Computed values

| Compound | Symmetry | Theory | Result |
|---|---|---|---|
| Sn2SeS | Pmn21, #31 | r2SCAN+rVV10 | me* along a 0.18 m₀; electron mass parallel to the c-axis 0.21 m₀; electron effective mass along [010] 0.52 m₀ |
| AcMg2NbN4 | Pmn21 | r²SCAN | me* along a 0.44 m₀; electron effective mass along [010] 0.69 m₀; electron mass parallel to the c-axis 0.69 m₀ |
| LiGdPo2 | R-3m | r2SCAN+rVV10 | effective mass of electrons in the (001) plane 0.41 m₀; electron mass parallel to the c-axis 0.59 m₀ |
| Nb2K4S11 | Pca21, #29 | r2SCAN+rVV10 | electron mass parallel to the c-axis 1.2 m₀; electron effective mass along [010] 3.6 m₀; me* along a 9.2 m₀ |
| NbOF3 | P-421m, #113 | r2SCAN+rVV10 | effective mass of electrons in the (001) plane 11 m₀; electron mass parallel to the c-axis 0.47 m₀ |
| Rh2TiHfSb2 | Pm, #6 | r²SCAN | effective electron mass along c* 0.60 m₀; electron effective mass along [010] 1.0 m₀; me* along a 1.1 m₀ |
| Ba3Hf2ZrO9 | P-3m1 | r²SCAN | effective mass of electrons in the (001) plane 0.54 m₀; electron mass parallel to the c-axis 0.55 m₀ |
| In2S3 | Cc, #9 | r2SCAN+rVV10 | electron effective mass me* at 7° from the (001) normal 0.21 m₀; me* perpendicular to that axis 0.24 m₀ |
| AlFeNaH6 | P312, #149 | r²SCAN | effective mass of electrons in the (001) plane 1.1 m₀; electron mass parallel to the c-axis 1.2 m₀ |
| PaCs2I2Cl4 | I4/mmm, #139 | r2SCAN+rVV10 | effective mass of electrons in the (001) plane 21 m₀; electron mass parallel to the c-axis 3.8 m₀ |
| C3H8CaNO7P | P21, #4 | r2SCAN+rVV10 | electron effective mass along a direction 11° from [10−1] 3.2 m₀; electron effective mass along [010] 4.0 m₀; electron effective mass along a direction 9° from [101] 6.0 m₀ |
| CaFe4P4O16 | P1, #1 | r2SCAN+U | me* along a 33 m₀ |
| CuTiPS5 | P-1 | r2SCAN+rVV10 | me* along a 0.70 m₀; conduction-band effective mass 13° off the ac-plane normal 2.4 m₀ |
| C7H10N2 | P21/c | r2SCAN+rVV10 | electron effective mass along [010] 2.3 m₀; electron effective mass along a direction 28° from [101] 5.2 m₀; electron effective mass along a direction 5° from [10−1] 6.8 m₀ |
| Cs2PbBe2Se4 | C2/m | r2SCAN+rVV10 | electron effective mass along a direction 9° from [100] 0.23 m₀; electron effective mass me* at 9° from the (001) normal 1.1 m₀; electron effective mass along [010] 1.3 m₀ |
| IrRuSrO6 | P312, #149 | r²SCAN | effective mass of electrons in the (001) plane 2.3 m₀; electron mass parallel to the c-axis 44 m₀ |
| orthorhombic beta-NaVO5P | - | r2SCAN+U | electron effective mass along [010] 1.7 m₀; me* along a 1.8 m₀ |
| TlCl4 | C2/m, #12 | r2SCAN+rVV10 | electron effective mass along [010] 1.3 m₀; effective electron mass at 11° to the a* axis 1.8 m₀; electron mass 11° off the c-axis 2.2 m₀ |
| AlNa3S3 | P21/c, #14 | r²SCAN | electron effective mass along [010] 0.32 m₀; electron effective mass along a direction 23° from [101] 0.33 m₀; electron effective mass along a direction 18° from [10−1] 0.34 m₀ |
| Cs2Rb2CdAs2 | R-3m | r2SCAN+rVV10 | effective mass of electrons in the (001) plane 0.29 m₀; electron mass parallel to the c-axis 0.31 m₀ |
| 2H-MoSeS | - | r2SCAN+rVV10 | effective mass of electrons in the (001) plane 0.67 m₀; electron mass parallel to the c-axis 0.59 m₀ |
| Ca2GeTe3 | Immm, #71 | r2SCAN+rVV10 | electron effective mass along [010] 0.047 m₀; me* along a 1.7 m₀; electron mass parallel to the c-axis 23 m₀ |
| CaFe2P2O8 | C2/c, #15 | r2SCAN+U | electron effective mass along [010] 6.4 m₀; effective electron mass at 15° to the a* axis 10 m₀; electron mass 15° off the c-axis 24 m₀ |
| CsLiBeH4 | P21/m | r²SCAN | electron effective mass along a direction 4° from [10−1] 0.72 m₀; effective electron mass at 31° to the a* axis 0.83 m₀; electron effective mass along [010] 0.85 m₀ |